Calculated properties

α-Al2O3(0001), initially bare, with O replaced by 2 Cl at 5.1 per nm², recoil ejection of AlCl2 from the surface, AlCl2 launched as a whole along the outward normal, its Al having 2 bonds to surface Cl and lying 1.59 Å below the outermost atom, 1.37 nm² surface cell, T = 0 K
functional: r2SCAN molecular dynamics
remark: not checked against measurements; may be off, as the trajectory didn't conserve energy well
outward translational energy of desorbed AlCl3 (estimated, 4.294 eV recoil): 0.10 eV